We ran HSE06 on a Si dangling bond (backed by two C and one O) near the interface of SiO2 on 3C-SiC(001) (0.8 Å into the 3C-SiC from interface 1, total charge 0, reaction: Si• + H2 → Si-H + H) (remark: one path at one site in one model; may include a change elsewhere in the stack; the reactants have a lower arrangement; this method missed its lab check) and found that its energy change from the isolated neutral dangling bond and gaseous H₂ to the initial state is 0.86 eV.